formula; space group; system; method; remark; result
BaSrZrTiO6; I-4; (100) surface, 8.6 Å film; PBEsol; -; surface energy 1.13 J/m²
Ge3Si3N8; R3; V_Si^{0} defect, 28 atoms/cell; PBEsol; -; "mean outward shift of the defect site's first shell of neighbours 0.150 Å; largest shift of a host atom 0.280 Å"
NiVSi; F-43m; -; PBE; -; lattice constant a 5.482 Å
ZnH2O2; -; freestanding sheet; r2SCAN; -; ionization potential 4.25 eV
RuAl2; P4/mmm; Ga substituting for Al, 1 in 16; PBEsol; -; "lattice constant a 4.181 Å; lattice constant c 2.839 Å; mean distance from the doped site to its 10 nearest neighbours 2.762 Å; change in volume per atom -0.019 %"
HfZrNbN3; Imm2; -; LDA; -; density of states within about 0.4 eV of the Fermi level 0.333 states/eV per atom
wurtzite MgSe(11-20) surface; P6_3mc; 8.4 Å slab; PW91; -; ionization potential 6.33 eV
WRu2Zr3Si3; Amm2; -; MACE-MPA-0 (machine-learned potential); doubtful: the cell and its end members may not have kept one structure; energy of mixing from ZrRuSi and ZrWSi in the P-62m structure -1.402 meV/atom